Q: What does PBEsol give for Cs₂RbI₃Br₆ (C2/m)?
A: The effective mass of electrons is 0.73 m_e.

Q: What does r2SCAN+SOC give for neutral H at an interstitial site (Hᵢ) in La₂Pd₃AlSi₄ (P-4m2) (40-atom supercell, referenced to the pure elements)?
A: The E_form is 0.6 eV.

Task: estimate the BEEF-vdW result for the Rh₂In₅ (001) surface (C2/m) (d_slab = 14.3 Å).
Answer: WF 4.2 eV

Task: estimate the r2SCAN result for the HfPd₈Al₂ (001) surface (Immm) (d_slab = 6.1 Å).
Answer: WF 4.7 eV

Task: estimate the HISS result for the (100) surface of RbKSb2S4 (C2) (19.0 Å film).
Answer: electron affinity (EA) 2.8 eV

Task: estimate the r2SCAN result for Tl₅In₃Zr₂Te₈ (P1).
Answer: calculated bandgap energy 0.4 eV

Q: What does r2SCAN+D3(BJ)-ATM give for Hf₂IrAl₈ (P4/mmm)?
A: The density of states within about 0.4 eV of the Fermi energy is 0.338 states/eV per atom.

Q: What does HSE12s give for a free-standing 2D crystal of HfZr₂S₃Te₃ (P1) (number of layers: 1) (remark: doubtful: this k-mesh is coarse for a metal)?
A: The VBM depth below vacuum is 5.3 eV.

Task: estimate the HSE12s result for neutral Ni on the Pd site (Ni_Pd) in PdNi₂InSb (P3m1) (30-atom simulation cell).
Answer: density of states within about 0.4 eV of the Fermi energy 0.385 states/eV per atom

Task: estimate the MACE-MPA-0 (machine-learned potential) result for AgAl₇ (R-3m).
Answer: ΔH_f 0.0 eV per atom

Q: What does r2SCAN give for the Ca₃STe₂ (10-10) surface (P6₃/mmc) (d_slab = 11.0 Å) (remark: doubtful: the cells may differ in a second way, such as a distortion that only some of them made, so their differences needn't come from the stated change)?
A: The γ_surf is 1.0 J m⁻².

Q: What does r2SCAN give for a neutral Rb monovacancy (V_Rb) (17-fold site) in Rb₂ZnAsH (P2₁/m) (30-atom supercell, referenced to the pure elements)?
A: The E_form is 2.3 eV.

Q: What does PBEsol give for Rb substituting for Ba (site 1 of 2) in Ba4GaTaO8 (Cmmm) (8.33% Rb)?
A: The total magnetization of the cell is 1 μ_B and the maximum local spin moment is 0.151 μ_B.

Q: What does PET-OMat-S (machine-learned potential) give for Hf₃ZrTi₂Ag₆ (Cmm2)?
A: The ΔH_f is -0.1 eV per atom.

Task: estimate the PBEsol result for the LiMgH₃ (11-20) surface (R-3) (d_slab = 7.4 Å).
Answer: electron affinity (EA) 2.2 eV

Q: What does HSE12 give for the Al₆AsSb₅ (100) surface (C2) (d_slab = 19.3 Å)?
A: The calculated bandgap energy is 1.4 eV.

Task: estimate the PBEsol result for SrCaAu₂Ga₂ (P-3m1) (remark: without LO-TO splitting).
Answer: maximum zone-center phonon frequency (no LO-TO splitting) 208 cm⁻¹

Task: estimate the HSE06 result for the YNi₄Sb₂ (100) surface (P4₂/mnm) (d_slab = 11.1 Å) (remark: doubtful: the cells may differ in a second way, such as a distortion that only some of them made, so their differences needn't come from the stated change).
Answer: density of states within about 0.2 eV of the Fermi energy 0.536 states/eV per atom

Q: What does optB88-vdW give for P on the C site (P_C) (site 1 of 2) in Nb₄AlC₃ MAX phase (dopant: P, 4.17%)?
A: The density of states within about 0.4 eV of the Fermi energy is 0.340 states/eV per atom.

Q: What does r2SCAN give for H on the O site (H_O) in ZrPbO₄ (C2/c) (1-in-16 replacement)?
A: The lattice parameter a is 7.628 Å, the unit-cell parameter b is 10.64 Å, the c lattice constant is 5.278 Å, the average distance from the dopant site to its 9 nearest neighbors is 2.502 Å and the change in average atomic volume is 0.748 %.

Task: estimate the r2SCAN+SOC result for the Hf₃NbCN₂ (100) surface (I4mm) (d_slab = 6.7 Å).
Answer: calculated bandgap energy 0.0 eV

Q: What does r2SCAN+D4 give for Mg₄LaZn (Pmma)?
A: The density of states within about 0.4 eV of the Fermi energy is 0.505 states/eV per atom.

Q: What does PBEsol give for the ScNiSi₃ (100) surface (Cmmm) (d_slab = 5.7 Å)?
A: The γ_surf is 1.8 J m⁻².

Q: What does LDA give for a neutral Sc vacancy (site 1 of 2) in ScAlN2 (P2/m) (24-atom cell, from the pure elements) (remark: doubtful: it includes the strain energy of another functional's geometry)?
A: The E_form is 9.5 eV.